Simulation summary

| crystal | space group | system | method | electron effective mass m* [m₀] |
|---|---|---|---|---|
| In3Al3P4As2 | P3m1 | +3% biaxial strain in the (0001) plane, other dimensions held | PBEsol+D3 | 0.07 |